First-principles data

[PBE0-D3(BJ)/SMD//B3LYP-D4] the aqueous cleavage of the Ti-O bond of Ti(OH)2F-OTi(OH)3 (a cluster model of TiO2) by H3PO4, 3 further explicit waters, etchant at 1 mol/L, a path on which the metal first binds the new group (remark: this method missed its lab check; the vibrations don't confirm a saddle; the metal has fewer neighbors than in many solids, so may react far more easily than its film; the metal may hold too few waters; ωB97M-V's barriers on metals are below measured ones; forms with a further bridge, which can be much lower, were left out): Gibbs free energy barrier at 25 °C (largest rise from the reactants or any preceding minimum) = 48.4 kJ mol⁻¹
[DLPNO-CCSD(T)/CBS//B3LYP-D4 plus ωB97M-V/SMD solvation] the aqueous cleavage of the Si-C bond of Si(OH)3-CH2SiH3 (a cluster model of SiC or SiCO) by HF, 3 further explicit waters, etchant at 1 mol/L, a second alternative to the lowest path found, direct path with no adduct (remark: this method missed its lab check): Gibbs free energy barrier at 25 °C (largest rise from the reactants or any preceding minimum) = 179.1 kJ mol⁻¹
[ωB97M-V/SMD//B3LYP-D4] aq. ClO⁻ oxidation of SiH(OH)₂-SiH₃ (Si-Si bond, Si cluster model), +3 explicit H2O, 1 M etchant, 1-step oxidation, alternative to the lowest route found (remark: this method missed its lab check; rough, as a constrained structure stands in for a saddle; only the oxidant's O transfer was searched, and its Cl transfer may be much faster): Gibbs free energy barrier at 25 °C (largest rise from the reactants or any preceding minimum) = 44.1 kJ mol⁻¹
[ωB97M-V/C-PCM//B3LYP-D4] aqueous scission of the silicon–nitrogen bond in SiF₃-NHSi(CH₃)₃ (a molecular model for SiCN) by HF in the presence of H₃O⁺, 3 additional explicit water molecules, 1 M preassociated etchant, alternative associative pathway, not the lowest path found (remark: this method missed its lab check; rough, as a constrained structure stands in for a saddle; ωB97M-V's Si-N barriers are far below those from measured etch rates): Gibbs free energy barrier at 25 °C (largest rise from the reactants or any preceding minimum) = 100.2 kJ mol⁻¹